Computed values

F3MoNa3O3 [R3]; r²SCAN; average on-site harmonic force constant for sodium: 59 N/m; average on-site harmonic force constant for molybdenum: 886 N/m; average on-site harmonic force constant for oxygen: 270 N/m; average on-site harmonic force constant for fluorine: 104 N/m
RuO(SO4) [C2/c]; r²SCAN; average on-site harmonic force constant for ruthenium: 515 N/m; average on-site harmonic force constant for sulfur: 1130 N/m; average on-site harmonic force constant for oxygen: 349 N/m